Within HISS + transition-state theory with r²SCAN prefactors, oxygen vacancy in amorphous In–Ga–Zn–O (In:Ga:Zn = 2:1:1) (site-averaged value) (remark: a learned potential made the glass; not checked against measurements) is found to have a log10 of the lowest-barrier hop's rate per second (charge +2, the vacancy moves, at 100 °C) of 3.7, a log10 of the lowest-barrier hop's rate per second (charge +2, the vacancy moves, at 250 °C) of 6.1 and a log10 of the lowest-barrier hop's rate per second (charge +2, the vacancy moves, at 400 °C) of 7.6. H_i in a-Ga-Zn-O (Ga:Zn = 5:1) (site-averaged value) was studied in DD-PBE0 + transition-state theory with r²SCAN prefactors (remark: a learned potential made the glass; not checked against measurements), where its log10 of the lowest-barrier hop's rate per second (charge -1, H moves among the metals, at 100 °C) equals 2.2, its log10 of the lowest-barrier hop's rate per second (charge -1, H moves among the metals, at 250 °C) equals 5.3 and its log10 of the lowest-barrier hop's rate per second (charge -1, H moves among the metals, at 400 °C) equals 7.1.